Calculated properties

Within GGA-PBEsol, the (110) surface of MnGaB (Cmmm) (11.1 Å film) is found to have a density of states within about 0.2 eV of the Fermi energy of 0.375 states/eV per atom, a spin polarisation near the Fermi level of 21.14 % and a largest single-site spin moment (m_max) of 2.311 μB.

Ir (R-3m, #166) was studied in HSE, where its density of states within about 0.2 eV of the Fermi energy equals 0.808 states/eV per atom and its mean magnitude of the group velocity on the Fermi surface equals 6.670 10⁵ m/s.

Within HSE12, a film, in (11-20) orientation, of Rh2CoAl (thickness ≈ 8 Å, Ni substituted for the outermost Al) is found to have a density of states within about 0.2 eV of the Fermi energy of 0.295 states/eV per atom, a spin polarisation near the Fermi level of -9.42 % and a largest single-site spin moment (m_max) of 2.213 μB.

The (100) facet of ZrNiSi (Imm2, #44) (film 7.8 angstroms in thickness) was studied in LDA, where its density of states within about 0.2 eV of the Fermi energy equals 0.789 states/eV per atom.

Within optB88-vdW, the (100) facet of W5Mo (C2/m, #12) (film 18.9 angstroms in thickness) is found to have a density of states within about 0.2 eV of the Fermi energy of 0.743 states/eV per atom.

Within optB88-vdW, the (110) surface of AgIn4 (I4/m) (19.5 Å film) (remark: doubtful: the k-mesh, or the interpolation on it, may be too coarse) is found to have a density of states within about 0.2 eV of the Fermi energy of 0.440 states/eV per atom.

The (110) surface of TaPd (P4/mmm) (9.8 Å film) was studied in GGA-PBEsol, where its density of states within about 0.2 eV of the Fermi energy equals 0.959 states/eV per atom.

The (110) surface of MoPt5Cu4 (P4/mmm) (3.9 Å film) was studied in HSE, where its density of states within about 0.2 eV of the Fermi energy equals 0.661 states/eV per atom.

The (110) surface of NbRu2Fe (P4/mmm) (6.6 Å film) was studied in HSE, where its density of states within about 0.2 eV of the Fermi energy equals 0.509 states/eV per atom, its spin polarisation near the Fermi level equals -7.48 % and its largest single-site spin moment (m_max) equals 3.620 μB.

GeSbTe3 (P21/m, #11) was studied in SOGGA (remark: doubtful), where its density of states within about 0.2 eV of the Fermi energy equals 0.559 states/eV per atom.

Within r²SCAN, the (010) facet of Hf4NbC2N3 (Cm, #8) (film 4.5 angstroms in thickness) is found to have a density of states within about 0.2 eV of the Fermi energy of 0.361 states/eV per atom.

Within GGA-PBEsol, the (100) facet of Fe8Al2Si (C2/m, #12) (film 5.0 angstroms in thickness) is found to have a density of states within about 0.2 eV of the Fermi energy of 0.898 states/eV per atom, a spin polarisation near the Fermi level of -50.78 % and a largest single-site spin moment (m_max) of 2.514 μB.

Within GAM, the (001) facet of Y4PdNi (C2/c, #15) (film 7.7 angstroms in thickness) is found to have a density of states within about 0.2 eV of the Fermi energy of 1.332 states/eV per atom.

The (110) facet of ScRh4 (I4/m, #87) (film 12.9 angstroms in thickness) was studied in GGA-PBEsol, where its density of states within about 0.2 eV of the Fermi energy equals 1.304 states/eV per atom.

Within HISS, the (001) facet of Pd2Al (I4/mmm, #139) (film 14.8 angstroms in thickness) (remark: doubtful) is found to have a density of states within about 0.2 eV of the Fermi energy of 0.345 states/eV per atom.

Within GGA-PBEsol, the (11-20) facet of Ru2CoAg (P3m1, #156) (film 5.4 angstroms in thickness) (remark: doubtful) is found to have a density of states within about 0.2 eV of the Fermi energy of 1.234 states/eV per atom, a spin polarisation near the Fermi level of -24.24 % and a largest single-site spin moment (m_max) of 1.717 μB.

Within r²SCAN, the (100) facet of Ag3In (I4/mmm, #139) (film 6.2 angstroms in thickness) is found to have a density of states within about 0.2 eV of the Fermi energy of 0.270 states/eV per atom.

Within GGA-PBEsol, a film, in (010) orientation, of IrNiO4 (t_film ≈ 12 Å, surface ∥ parent {110}_tet, C replacing the outermost O) is found to have a density of states within about 0.2 eV of the Fermi energy of 0.657 states/eV per atom, a spin polarisation near the Fermi level of 8.82 % and a largest single-site spin moment (m_max) of 0.449 μB.

A film, in (110) orientation, of Y4AgAl3 (~10 Å thick) was studied in GGA-PBEsol, where its density of states within about 0.2 eV of the Fermi energy equals 0.708 states/eV per atom.

Within r²SCAN, the (11-20) facet of VMo3Ga2C2 (P3m1, #156) (film 6.0 angstroms in thickness) (remark: doubtful: the average over energy may be far from the value at the Fermi level itself, and can even change the other way) is found to have a density of states within about 0.2 eV of the Fermi energy of 0.817 states/eV per atom.

The (010) facet of Sr5Si4 (C2/m, #12) (film 9.6 angstroms in thickness) was studied in HISS, where its density of states within about 0.2 eV of the Fermi energy equals 0.405 states/eV per atom.

Within r2SCAN+D3(BJ)-ATM, the (10-11) facet of AlB2-type VB2 (P6/mmm, #191) (film 11.7 angstroms in thickness) is found to have a density of states within about 0.2 eV of the Fermi energy of 0.339 states/eV per atom.

The (111) facet of Ti2Co6B (Fm-3m, #225) (film 12.5 angstroms in thickness) was studied in r²SCAN (remark: doubtful), where its density of states within about 0.2 eV of the Fermi energy equals 0.446 states/eV per atom, its spin polarisation near the Fermi level equals -55.44 % and its largest single-site spin moment (m_max) equals 1.303 μB.

Within WC, NbNi2 (Cmcm) is found to have a density of states within about 0.2 eV of the Fermi energy of 0.699 states/eV per atom.

Within GGA-PBEsol, the (11-20) facet of RuNi2Cu (P-6m2, #187) (film 7.7 angstroms in thickness) is found to have a density of states within about 0.2 eV of the Fermi energy of 1.519 states/eV per atom.

Au4Ag3 (Immm, #71) was studied in r²SCAN, where its density of states within about 0.2 eV of the Fermi energy equals 0.229 states/eV per atom.

The (100) facet of Sc5SiSe4 (I4/m, #87) (film 12.8 angstroms in thickness) was studied in GGA-PBEsol, where its density of states within about 0.2 eV of the Fermi energy equals 0.559 states/eV per atom.

A (001) film of VRh (about 13 Å thick (on the ordered crystal's own axes)) was studied in r²SCAN, where its density of states within about 0.2 eV of the Fermi energy equals 0.925 states/eV per atom.

The (100) facet of Ti5Te (Cmmm, #65) (film 4.0 angstroms in thickness) was studied in GGA-PBEsol, where its density of states within about 0.2 eV of the Fermi energy equals 1.538 states/eV per atom.

The (100) facet of UCuPO (P4/nmm, #129) (film 5.6 angstroms in thickness) was studied in GGA-PBEsol, where its density of states within about 0.2 eV of the Fermi energy equals 1.337 states/eV per atom, its spin polarisation near the Fermi level equals 80.23 % and its largest single-site spin moment (m_max) equals 1.504 μB.

Within HSE, the (11-20) surface of TaMo3C2N2 (P-6m2) (4.3 Å film) is found to have a density of states within about 0.2 eV of the Fermi energy of 0.379 states/eV per atom.

The (101) surface of Mn3Co7 (P4/mmm) (9.6 Å film) was studied in HSE (remark: not the ground state; doubtful), where its density of states within about 0.2 eV of the Fermi energy equals 0.298 states/eV per atom and its spin polarisation near the Fermi level equals -18.75 %.